First-principles data

PdHf2N (P63/mmc, #194) / GGA-PBEsol / softest optical mode frequency at q = 0 (negative if unstable) 39.48 cm-1 / ρph(300 K) in the ab plane 35.59 μΩ·cm / phonon resistivity ρph parallel to c at T = 300 K 49.51 μΩ·cm / EPC constant λ 0.523 / electron mean free path at 300 K 3.435 nm
AgAlTe2 (I-42d), -1.6% biaxial strain in the (110) plane / r²SCAN / softest optical mode frequency at q = 0 (negative if unstable) 29.13 cm-1 / ⟨ε∞⟩ 7.597 / direction-averaged n(0) 2.756